## ordered CuGaS0.5Te1.5 (space group C2, #5), substitutional Hg impurity at the Cu site (Hg_Cu), 1 in 8
r²SCAN results
remark: doubtful
substitution energy: 1.32 eV

## AgIn3As2S2 (space group P-4m2), P substituting for As, 1 in 8
r²SCAN results
lattice parameter along the a axis: 4.213 angstrom
c-axis lattice parameter: 11.89 angstrom
doped-site bond distance d_avg, averaged over the 4 nearest neighbours: 2.557 angstrom
relative change in mean atomic volume: -0.622 %

## Pd3Ag (space group Pm-3m)
rMS-RPBEl results
remark: doubtful
Fermi-surface average of vF: 3.162 10⁵ m/s

## Zr6C2N, film with its surfaces parallel to the (101) planes, about 10 Å thick ({301} on the underlying tetragonal axes), with Si for the outermost C
HSE06 results
calculated band gap: 0.00 eV

## Ta2AgF12 (space group P-1)
r2SCAN+D3(BJ) results
mean density of states in a window of roughly ±0.4 eV centred on EF: 0.202 states/eV per atom

## GaAl2B2P5 (space group Imm2)
GGA-PBEsol results
formation enthalpy: -0.32 eV/atom

## Ag3Zr2 (space group P4/nmm, #129)
GGA-PBEsol results
K0: 127 GPa

## ZrTiCN (space group R3m, #160)
PBEsol+DMFT results
maximum dynamically screened moment of a d shell in the paramagnetic state: 0.037 μ_B
maximum short-time (τ = 0) d-shell moment: 1.472 μ_B

## ordered MoGe0.75Si1.25 (space group P4mm, #99), neutral Mo antisite on the Ge site (Mo_Ge) (site 3 of 3), 48-atom cell
HSE06 results
mean density of states in a window of roughly ±0.4 eV centred on EF: 0.175 states/eV per atom

## Zn5Rh2La (space group Immm, #71)
GGA-PBEsol results
Debye temperature from elastic wave velocities: 228.4 K

## Cu8Ge (space group I4/mmm, #139)
mBEEF results
remark: doubtful: it includes the strain energy of another functional's geometry
formation enthalpy: -0.02 eV/atom

## Mg2ZnSi (space group Amm2), (010) surface, 11.7 Å film
HISS results
mean density of states in a window of roughly ±0.2 eV centred on EF: 0.279 states/eV per atom

## Sn4AgMg5 (space group P4/mmm, #123), neutral Mg antisite on the Sn site (Mg_Sn) (site 1 of 2), 40-atom cell
r2SCAN+SOC results
mean density of states in a window of roughly ±0.4 eV centred on EF: 0.382 states/eV per atom

## B2 nickel monoaluminide (space group Pm-3m, #221), substitutional Cd impurity at the Ni site (Cd_Ni), 1 in 16
HSE06 results
mean density of states in a window of roughly ±0.4 eV centred on EF: 0.294 states/eV per atom

## AgRuScY (space group P4mm, #99), (1 1 0) surface, 4.7 Å film
r²SCAN results
nearest-neighbor distance averaged over all atoms: 2.662 angstrom
vertical distance between the film's topmost and bottommost nuclei: 2.602 angstrom
minimum atomic pair distance r_min: 2.516 angstrom

## AuLaOS (space group Cmme, #67), neutral Au self-interstitial (Au_i), 32-atom cell
r²SCAN results
calculated largest energy gap near the Fermi level: 0.795 eV
calculated energy of the lowest unoccupied state relative to the highest occupied state: 0.000 eV

## LaNaCs2Br4Cl2 (space group I4/mmm, #139)
PBEsol+D3(BJ) results
average volume per atom: 34.0 A^3/atom

## ordered MgSe0.5Te0.5 (space group P4/mmm, #123)
r2SCAN+SOC results
direction-averaged hole mass mh (harmonic mean): 0.352 mₑ

## AgPb2ClBr4 (space group C2/m)
MS1 results
direction-averaged hole mass mh (harmonic mean): 1.088 mₑ

## Au8Sn (space group I4/mmm)
PBEsol+D3(BJ)-ATM results
formation enthalpy: -0.04 eV/atom

## GaTi3Zr3Sb2 (space group P-62m, #189)
TM results
mean density of states in a window of roughly ±0.4 eV centred on EF: 0.585 states/eV per atom

## Sn2NiPd (space group P-3m1, #164), (10-10) surface, 10.4 Å film
HSE06 results
remark: doubtful
mean density of states in a window of roughly ±0.2 eV centred on EF: 0.367 states/eV per atom

## ScLiSi2O6 (space group C2/c, #15), (0 0 1) surface, 7.5 Å film
r²SCAN results
surface energy σ: 1.56 J m⁻²

## Nb14VPt (space group P4/mmm), neutral Nb vacancy (site 3 of 5), 32-atom cell
HSE06 results
mean density of states in a window of roughly ±0.4 eV centred on EF: 0.812 states/eV per atom

## V2Sn (space group I4/mmm), (100) surface, 8.1 Å film
r²SCAN results
calculated band gap: 0.00 eV

## PtSr2H4 (space group I4/mmm, #139), substitutional Ag impurity at the Pt site (Ag_Pt), 1 in 5
GGA-PBEsol results
substitution energy: 1.41 eV

## ordered ScInTe0.5Se1.5 (space group R3m, #160)
r²SCAN results
CBM effective mass: 0.42 mₑ

## Pt6Al6Nb3Ti (space group Pmm2, #25)
r²SCAN results
density: 11.06 g/cc
nearest-neighbor distance averaged over all atoms: 2.652 angstrom
lattice parameter along the a axis: 3.909 angstrom
b-axis length: 8.121 angstrom
c-axis lattice parameter: 7.848 angstrom
mean bond length at the Nb site for 12-fold coordination: 2.816 angstrom

## Y2NCl3 (space group Pbcn), neutral Cl vacancy (8-fold site), 24-atom cell
r²SCAN results
average nearest-neighbor outward relaxation at the defect site: 0.009 angstrom
largest host-atom relaxation distance: 0.027 angstrom

## Si (space group P21/m)
HSE06 results
calculated largest energy gap near the Fermi level: 1.445 eV
calculated energy of the lowest unoccupied state relative to the highest occupied state: 1.445 eV
experiment: Si (phase not stated): band gap = 1.12 eV (indirect, intrinsic)

## Zn5Pt6Zr (space group Cmmm, #65), (0 1 0) surface, 18.0 Å film
vdW-DF2 results
remark: doubtful: it includes the strain energy of another functional's geometry
surface energy σ: 0.84 J m⁻²

## SnBa2Te3 (space group C2/c, #15), (0 0 1) surface, 9.0 Å film
HSE06 results
surface energy σ: 0.27 J m⁻²